DFT results

- monoclinic Na2H2Te (C2/c, #15): r2SCAN shifted to the HSE06 gap refractive index at 589 nm (at 34° from a) 2.10, refractive index at 589 nm (along b) 2.17, refractive index at 589 nm (at 55° from c) 2.17
- tetragonal RbFrH2 (P4/mmm, #123): r2SCAN+rVV10 shifted to the HSE06 gap refractive index at 589 nm (across c) 1.78, refractive index at 589 nm (along c) 1.77
- rhombohedral Ac2GeI2 (R-3m, #166): r2SCAN+rVV10 shifted to the HSE06 gap refractive index at 589 nm (across c) 2.08, refractive index at 589 nm (along c) 3.00
- monoclinic MnRbBr4 (C2/c, #15): r2SCAN+U+rVV10 shifted to the HSE06 gap refractive index at 589 nm (at 31° from a) 1.86, refractive index at 589 nm (along b) 1.76, refractive index at 589 nm (at 12° from c) 1.94
- ScHfTaO6 (P42nm): r2SCAN shifted to the HSE06 gap refractive index at 589 nm (across c) 2.08, refractive index at 589 nm (along c) 2.19
- trigonal TaCr2Ba4S9 (P321, #150): r2SCAN shifted to the HSE06 gap refractive index at 589 nm (across c) 2.61, refractive index at 589 nm (along c) 2.68
- K2PdP2 (Cmcm): r2SCAN+rVV10 shifted to the HSE06 gap refractive index at 589 nm (along a) 2.72, refractive index at 589 nm (along b) 3.66, refractive index at 589 nm (along c) 4.17
- orthorhombic Sn3BaTe4 (Cmmm, #65): r2SCAN+rVV10 shifted to the HSE06 gap refractive index at 589 nm (along a) 4.94, refractive index at 589 nm (along b) 4.40, refractive index at 589 nm (along c) 5.24
- triclinic K2PS5 (P-1, #2): r2SCAN+rVV10 shifted to the HSE06 gap refractive index at 589 nm (at 37° from b) 2.03, refractive index at 589 nm (at 28° from a) 2.12, refractive index at 589 nm (at 15° from c) 2.33
- monoclinic Mn3CoLi4O8 (C2/m, #12): r2SCAN+U shifted to the HSE06 gap refractive index at 589 nm (at 23° from a) 2.20, refractive index at 589 nm (at 59° from c) 2.39, refractive index at 589 nm (along b) 2.42
- monoclinic Li6SeBr2Cl2 (C2/m, #12): r2SCAN shifted to the HSE06 gap refractive index at 589 nm (along b) 1.71, refractive index at 589 nm (at 3° from a) 1.71, refractive index at 589 nm (nearly perpendicular to the ab plane) 1.72
- monoclinic Nb2SnBaO8 (C2/m, #12): r2SCAN shifted to the HSE06 gap refractive index at 589 nm (nearly perpendicular to the bc plane) 1.82, refractive index at 589 nm (along b) 1.83, refractive index at 589 nm (at 4° from c) 1.90
- FeVO4 (Pnc2): r2SCAN+U shifted to the HSE06 gap refractive index at 589 nm (along a) 2.94, refractive index at 589 nm (along b) 2.97, refractive index at 589 nm (along c) 2.59
- SrY2Si3O10 (P-1): r2SCAN shifted to the HSE06 gap refractive index at 589 nm (at 26° from b) 1.72, refractive index at 589 nm (at 42° from c) 1.72, refractive index at 589 nm (at 48° from a) 1.74
- monoclinic IrBa2O4 (P2_1/c, #14): r2SCAN shifted to the HSE06 gap refractive index at 589 nm (at 4° from b) 2.17, refractive index at 589 nm (nearly perpendicular to the ab plane) 2.22, refractive index at 589 nm (at 3° from a) 2.41
- trigonal Cr2NiRbO8 (P-3, #147): r2SCAN+U shifted to the HSE06 gap refractive index at 589 nm (across c) 2.60, refractive index at 589 nm (along c) 2.31